First-principles data

At the r²SCAN+rVV10 with HSE06 band edges level, P21/c LaTaO4(100) on Pm-3m SrTiO3(110) shows an Ev(LaTaO4) - Ev(SrTiO3) of -0.0491 eV and an Ec(LaTaO4) - Ec(SrTiO3) of 1.61 eV.
At the r²SCAN+rVV10 with HSE06 band edges level, CaF2(110) [Fm-3m] on top of GdAlO3(001) [Pnma] (remark: 4f levels left out) shows an Ev(CaF2) - Ev(GdAlO3) of -2.90 eV and an Ec(CaF2) - Ec(GdAlO3) of -0.241 eV.
According to r²SCAN+rVV10 with HSE06 band edges, P63/mmc MoS2(0001) on R-3c Ga2O3(0001) has an Ev(MoS2) - Ev(Ga2O3) of 1.49 eV and an Ec(MoS2) - Ec(Ga2O3) of -1.70 eV.
According to r²SCAN+rVV10 with HSE06 band edges, SrWO4(001) [I41/a] on top of SrMoO4(001) [I41/a] has an Ev(SrWO4) - Ev(SrMoO4) of -0.0934 eV and an Ec(SrWO4) - Ec(SrMoO4) of 0.674 eV.
According to r²SCAN+rVV10 with HSE06 band edges, Fm-3m KF(100) on Pbam Bi2Al4O9(010) has an Ev(KF) - Ev(Bi2Al4O9) of -1.72 eV and an Ec(KF) - Ec(Bi2Al4O9) of 2.82 eV.
According to r²SCAN+rVV10 with HSE06 band edges, MgCl2(0001) [P-3m1] on top of CaGa4O7(100) [C2/c] has an Ev(MgCl2) - Ev(CaGa4O7) of -2.02 eV and an Ec(MgCl2) - Ec(CaGa4O7) of 0.495 eV.
At the r²SCAN+rVV10 with HSE06 band edges level, LiCl(100) [Fm-3m] on top of CsF(100) [Fm-3m] shows an Ev(LiCl) - Ev(CsF) of 0.0770 eV and an Ec(LiCl) - Ec(CsF) of 0.625 eV.
According to r²SCAN+rVV10 with HSE06 band edges, ZnGeP2(110) [I-42d] on top of RbNdS2(10-11) [R-3m] (remark: 4f levels left out) has an Ev(ZnGeP2) - Ev(RbNdS2) of 1.32 eV and an Ec(ZnGeP2) - Ec(RbNdS2) of 0.113 eV.
According to r²SCAN+rVV10 with HSE06 band edges, KLaO2(10-14) [R-3m] on top of GeAsSe(001) [Pnna] has an Ev(KLaO2) - Ev(GeAsSe) of 0.905 eV and an Ec(KLaO2) - Ec(GeAsSe) of 3.76 eV.
According to r²SCAN+rVV10 with HSE06 band edges, MgI2(0001) [P-3m1] on top of AlF3(01-12) [R-3c] has an Ev(MgI2) - Ev(AlF3) of 6.92 eV and an Ec(MgI2) - Ec(AlF3) of 0.308 eV.
At the r²SCAN+rVV10 with HSE06 band edges level, Pr2O3(110) [Ia-3] on top of Cu3TaS4(110) [P-43m] (remark: 4f levels left out) shows an Ev(Pr2O3) - Ev(Cu3TaS4) of -1.20 eV and an Ec(Pr2O3) - Ec(Cu3TaS4) of 1.00 eV.
At the r²SCAN+rVV10 with HSE06 band edges level, F-43m InSb(100) on P41212 TeO2(101) shows an Ev(InSb) - Ev(TeO2) of 2.45 eV and an Ec(InSb) - Ec(TeO2) of -1.59 eV.